With r2SCAN+rVV10, we obtain for ordered SnS<sub>1.75</sub>Se<sub>0.25</sub> in Pm, #6 (remark: doubtful) an electron band mass of 0.36 m₀. Calculations on cubic LaAlO<sub>3</sub> (-2% biaxial strain in the (111) plane) with PBE+D4 yield an electron band mass of 0.54 m₀. Calculations on LiHO in Pmc2<sub>1</sub>, #26 with PBE yield an electron band mass of 0.55 m₀. With PBE, we obtain for GeSi2N4 in Pm (-2% uniaxial strain along [001]) an electron band mass of 0.40 m₀. Calculations on ordered Sn<sub>0.5</sub>Ge<sub>1.5</sub>SiN<sub>4</sub> in Pm, #6 (+1.5% biaxial strain in the (001) plane) with LDA yield an electron band mass of 0.32 m₀. With PBEsol, we obtain for ordered Mg<sub>0.4</sub>Zn<sub>0.6</sub>O in Cm, #8 (+4.5% shear strain between [010] and [001]) an electron band mass of 0.24 m₀. Calculations on calcio-olivine (Ca<sub>2</sub>SiO<sub>4</sub>) (+1% biaxial strain in the (100) plane) with PBEsol yield an electron band mass of 0.54 m₀. With PBE, we obtain for ordered InCl<sub>0.75</sub>Br<sub>0.25</sub> in P4/mmm, #123 (remark: doubtful) an electron band mass of 0.15 m₀. Calculations on cubic perovskite CaZrO<sub>3</sub> with PBEsol yield an electron band mass of 0.50 m₀. Calculations on ordered W<sub>0.25</sub>Mo<sub>0.75</sub>S<sub>0.75</sub>Se<sub>1.25</sub> in P3m1, #156 (-3% biaxial strain in the (0001) plane) with GFN1-xTB (tight binding) (remark: doubtful: it relaxed to a cell whose proportions differ from the given one's by over 8%) yield an electron band mass of 0.81 m₀. Calculations on TlGaSe<sub>2</sub> (thallium gallium selenide) in I222, #23 with PBE (remark: doubtful: the gap is so narrow that the bands may be inverted) yield an electron band mass of 0.23 m₀. Calculations on MgLaLuS<sub>4</sub> (magnesium lanthanum lutetium sulfide) in I4mm, #107 with PBEsol yield an electron band mass of 0.70 m₀. With mBJ, we obtain for CsAgP<sub>2</sub>S<sub>6</sub> in Imm2, #44 (remark: doubtful) an electron band mass of 1.43 m₀. With r2SCAN+rVV10, we obtain for SCl in Aea2 an electron band mass of 2.66 m₀. Calculations on ordered Hf<sub>0.5</sub>Ti<sub>0.5</sub>O<sub>2</sub> in P-42<sub>1</sub>m, #113 (+1% uniaxial strain along [100]) with r2SCAN (remark: doubtful) yield an electron band mass of 3.37 m₀. With r2SCAN, we obtain for Ga<sub>2</sub>InP<sub>3</sub> (gallium indium phosphide) in P3m1, #156 (-1.5% biaxial strain in the (0001) plane) an electron band mass of 0.12 m₀.